| Crystal | Method | Remark | Result |
|---|---|---|---|
| amorphous indium zinc oxide (In:Zn = 1:1) with self-trapped holes forming a peroxide defect of charge +2 | HSE06 (relaxed in HSE06) | a learned potential made the glass; not checked against measurements, and a related check on crystals missed; the sites that gave a value needn't be typical | inter-site SD of the +2/+1 charge transition level (CTL) for sites at the top of the VB 0.43 eV; std. dev. over VBM sites of the (+2/+1) CTL above the VBM 0.39 eV |
| self-trapped holes (a peroxide at charge +2) in amorphous In-Ga-Zn oxide (In:Ga:Zn = 1:1:2) | DFT-HSE06 | a learned potential made the glass; not checked against measurements, and a related check on crystals missed | inter-site SD of the +2/0 charge transition level (CTL) for sites at the top of the VB 0.10 eV; std. dev. over VBM sites of the (+2/0) CTL above the VBM 0.09 eV |
| peroxide defect formed by hole self-trapping (charge state +2) in low-density a-InGaZnO$_{4}$ (5.24 g/cm³) | DFT-r2SCAN | a learned potential made the glass; not checked against measurements, and a related check on crystals missed | inter-site SD of the +2/0 charge transition level (CTL) for sites at the top of the VB 0.20 eV; std. dev. over VBM sites of the (+2/0) CTL above the VBM 0.18 eV |